Calculated properties

- thermal ALD of nickel on a Ni(111) surface from Ni(tmeda)Cl₂ (tmeda = N,N,N',N'-tetramethylethylenediamine) followed by (CH₃)₃CNH₂, doses: 10 Pa for 2 s then 100 Pa for 10 s, with 5 s purges, tmeda: tetramethylethylenediamine: a mean-field microkinetic model on r2SCAN+rVV10//rev-vdW-DF2 (worse than guessing on published processes) (remark: this model missed its lab check; the model has no sink for the precursor's carbon, so any that stays limits growth; the precursor may be bound too weakly, as this method favours another spin; no growth of Ni, with solid C favoured; that may be false, as this functional puts deposition too far uphill) net per-cycle Ni growth at 100 °C 0.00 atoms/nm², net per-cycle Ni growth at 200 °C 0.00 atoms/nm², net per-cycle Ni growth at 300 °C 0.00 atoms/nm², net per-cycle Ni growth at 400 °C 0.00 atoms/nm²
- three-step thermal ALD of NiSi on Ni,Si-terminated NiSi (010) (b < a < c) with Ni(CO)₄ first, SiH₄ second and H₂ third, doses: 10 Pa for 2 s then 100 Pa for 10 s then 100 Pa for 10 s, with 5 s purges: a mean-field microkinetic model on optB88-vdW//rev-vdW-DF2 (worse than guessing on published processes) (remark: this model missed its lab check; growth from the precursor alone may be false; the model has no sink for the precursor's carbon, so any that stays limits growth; saturation is unsure, as dense layers rebuild the surface; unlimited, CVD-like growth from an endless supply of gas, off the film's composition, with solid C favoured) net per-cycle Ni growth at 300 °C 1700 atoms/nm², net per-cycle Si growth at 300 °C 3400 atoms/nm², net per-cycle Ni growth at 400 °C 17000 atoms/nm², net per-cycle Si growth at 400 °C 34000 atoms/nm²
- thermal ALD of NiSi2 on Si-terminated NiSi2(111) from Ni(EtCp)2, then Si3H8, doses: 10 Pa for 2 s then 100 Pa for 10 s, with 5 s purges: a mean-field microkinetic model on r2SCAN+rVV10//rev-vdW-DF2 (worse than guessing on published processes) (remark: this model missed its lab check; growth from the precursor alone may be false; the model has no sink for the precursor's carbon, so any that stays limits growth; saturation is unsure, as dense layers rebuild the surface; unlimited, CVD-like growth from an endless supply of gas, with solid C favoured; the amount may depend on the film's assumed reach) net per-cycle Ni growth at 400 °C 95 atoms/nm², net per-cycle Si growth at 400 °C 190 atoms/nm²